| Compound | Symmetry | Theory | net magnetization [μ_B/atom] |
|---|---|---|---|
| pseudocubic Si₃P₄ | P4̄3m | r²SCAN+rVV10 | 0.0 |
| Ba₂CrRuO₆ | P3̄m1 | DFT-r2SCAN | 0.0 |
| CuV₂O₅ | Pmmn | r²SCAN+U | 0.0 |
| NaBC₂O₆ | I4̄2d | DFT-HSE06 | 0.0 |
| low-temperature 4H-strontium manganese trioxide | - | r²SCAN+U | 0.0 |
| Ba₅Ir₂O₁₀ | C222₁ | DFT-r2SCAN | 0.0 |
| Co₅Si₃ | P6₃/mcm | DFT-r2SCAN | 0.6 |
| Y₂CrNiSi₄ | Pmmn | DFT-r2SCAN | 0.0 |
| Ti7CrGa4 | P63/mmc | DFT-r2SCAN | 0.1 |
| NiAlO₂ | C2/m | DFT-r2SCAN | 0.0 |
| NaAgSe | P4/nmm | DFT-r2SCAN | 0.0 |
| Sc₃GaN₄ | R3m | DFT-r2SCAN | 0.0 |